SmThN2Br (space group P3m1), temperature: 300, mass of: Br, mass: 35.5 by Boltzmann equation in PET-OMat, on a structure that the potential relaxed and DFT didn't, with Br's mass set to 35.5 → coherence fraction κC/κL at 300 K (MLIP, BTE, one element's mass changed) 1 %, Γ_4ph/Γ_total of heat-carrying modes (300 K, MLIP-based BTE, modified mass for one element) 10 %, phonon mean free path at 50% cumulative lattice thermal conductivity at 300 K (BTE, machine-learning potential, one element's mass changed) 32.7 nm
DyYO2Se (space group P-3m1, no. 164), temperature: 300, mass of: Y, mass: 45.0 by Boltzmann equation in PET-OMat, on a structure that the potential relaxed and DFT didn't, with Y's mass set to 45 → coherence fraction κC/κL at 300 K (MLIP, BTE, one element's mass changed) 2 %, Γ_4ph/Γ_total of heat-carrying modes (300 K, MLIP-based BTE, modified mass for one element) 6 %, phonon mean free path at 50% cumulative lattice thermal conductivity at 300 K (BTE, machine-learning potential, one element's mass changed) 29.1 nm
Ba2Pt3O8 (space group R-3m, no. 166), temperature: 300, mass of: Ba, mass: 40.0 by Boltzmann equation in PET-MAD, on a structure that the potential relaxed and DFT didn't, with Ba's mass set to 40 → coherence fraction κC/κL at 300 K (MLIP, BTE, one element's mass changed) 2 %, Γ_4ph/Γ_total of heat-carrying modes (300 K, MLIP-based BTE, modified mass for one element) 4 %, phonon mean free path at 50% cumulative lattice thermal conductivity at 300 K (BTE, machine-learning potential, one element's mass changed) 60.0 nm
K2TaSbO6 (space group Fm-3m, no. 225), temperature: 300, grain: 20, mass of: Sb, mass: 27.0 by Boltzmann equation in PET-MAD, on a structure that the potential relaxed and DFT didn't, with Sb's mass set to 27 → coherence fraction κC/κL at 300 K (MLIP, BTE, one element's mass changed) 4 %, Γ_4ph/Γ_total of heat-carrying modes (300 K, MLIP-based BTE, modified mass for one element) 8 %, phonon mean free path at 50% cumulative lattice thermal conductivity at 300 K (BTE, machine-learning potential, one element's mass changed) 45.0 nm, average lattice thermal conductivity at 300 K for a grain size of 20 nm (BTE, machine-learning potential, atomic mass of one element changed) 8.06 W/(m K)